- ZrAgGa2 [P4/mmm]: SevenNet-l3i5 (machine-learned potential) (remark: without LO-TO splitting) highest phonon wavenumber at q = 0 (without LO–TO splitting) 186 cm-1
- Ag9Au [P4/mmm]: EAM (force field) (remark: without LO-TO splitting) highest phonon wavenumber at q = 0 (without LO–TO splitting) 172 cm-1
- In2Te2BrI [Cm]: PET-OMat-S+D3(BJ) (machine-learned potential) (remark: without LO-TO splitting) highest phonon wavenumber at q = 0 (without LO–TO splitting) 220 cm-1
- SrPtGa3 [I4mm], at p = 5 GPa: DFT (r2SCAN) (remark: without LO-TO splitting) highest phonon wavenumber at q = 0 (without LO–TO splitting) 222 cm-1
- Al2Pd3Zn [P4/mmm], on the lattice of Mg2Pd3Zn: DFT-PBEsol (remark: without LO-TO splitting) highest phonon wavenumber at q = 0 (without LO–TO splitting) 269 cm-1
- Co3Si [P63/mmc], +2% biaxial strain in the (10-10) plane: DFT-PBEsol (remark: without LO-TO splitting) highest phonon wavenumber at q = 0 (without LO–TO splitting) 357 cm-1
- Ta4CoSi [I422], under uniaxial strain of +1.6% in the [110] direction, other dimensions fixed: hybrid DFT (HSE06) (remark: without LO-TO splitting) highest phonon wavenumber at q = 0 (without LO–TO splitting) 429 cm-1
- Ba4Zn3HgAs4 [P1]: DFT (r2SCAN) (remark: without LO-TO splitting) highest phonon wavenumber at q = 0 (without LO–TO splitting) 174 cm-1